Computed values

r²SCAN+rVV10 run on GeS (space group P21/m, monoclinic), at 300 K finished: median free path (heat carriers) = 19 nm, median speed (heat carriers) = 2.1 km/s, median lifetime (heat carriers) = 9.2 ps
DFT-r2SCAN run on AgZnPdF6 (space group C2/c, monoclinic), at 300 K finished: median free path (heat carriers) = 6.5 nm, median speed (heat carriers) = 1.5 km/s, median lifetime (heat carriers) = 3.7 ps
DFT-r2SCAN run on Hf3Ni4Bi2Sb2 (space group I-42m, tetragonal), at 600 K finished: median free path (heat carriers) = 60 nm, median speed (heat carriers) = 2.2 km/s, median lifetime (heat carriers) = 23 ps
DFT-r2SCAN run on GaSi23 (space group Pm-3n, cubic), at 300 K finished: median free path (heat carriers) = 43 nm, median speed (heat carriers) = 4.0 km/s, median lifetime (heat carriers) = 9.5 ps
DFT-r2SCAN run on α-NaAlO2 (space group R-3m, rhombohedral), at 300 K finished: median free path (heat carriers) = 14 nm, median speed (heat carriers) = 4.9 km/s, median lifetime (heat carriers) = 3.4 ps
DFT-r2SCAN run on Li2CdSiO4 (space group Pnma, orthorhombic), at 300 K finished: median free path (heat carriers) = 60 nm, median speed (heat carriers) = 2.7 km/s, median lifetime (heat carriers) = 25 ps
DFT-r2SCAN run on Sr2AlRuO6 (space group Fm-3m, cubic), at 600 K finished: median free path (heat carriers) = 2.4 nm, median speed (heat carriers) = 3.6 km/s, median lifetime (heat carriers) = 0.79 ps
r²SCAN+U run on Ca2CoNbO6 (space group P21/c, monoclinic), at 300 K finished: median free path (heat carriers) = 56 nm, median speed (heat carriers) = 4.1 km/s, median lifetime (heat carriers) = 10 ps
DFT-r2SCAN run on CuInSeS (space group I212121, orthorhombic), at 300 K finished: median free path (heat carriers) = 190 nm, median speed (heat carriers) = 2.3 km/s, median lifetime (heat carriers) = 77 ps
DFT-r2SCAN run on CuGeO3 (space group P21/c, monoclinic), at 600 K finished: median free path (heat carriers) = 19 nm, median speed (heat carriers) = 3.0 km/s, median lifetime (heat carriers) = 5.8 ps
r²SCAN+rVV10 run on Mg2GeI6 (space group P-31m, trigonal), at 300 K finished: median free path (heat carriers) = 22 nm, median speed (heat carriers) = 1.6 km/s, median lifetime (heat carriers) = 11 ps
r²SCAN+U run on NiPtGeO6 (space group P-31c), at 300 K finished: median free path (heat carriers) = 60 nm, median speed (heat carriers) = 3.0 km/s, median lifetime (heat carriers) = 19 ps